DFT results

F6GeK2Mn (R-3), +2% (0001) biaxial strain by DFT-HSE06 => net magnetization 0.5 μ_B/atom
Fe8MnPt3 (P2/m) by HISS (remark: not the ground state; doubtful: the cell isn't fully relaxed) => net magnetization 2.5 μ_B/atom
F5NiRb2 (P4/mmm), AFM, alternating (110) planes by DFT-HSE06 => net magnetization 0.0 μ_B/atom
TeV (Cmcm), +2% (001) biaxial strain by DFT-PBEsol => net magnetization 0.0 μ_B/atom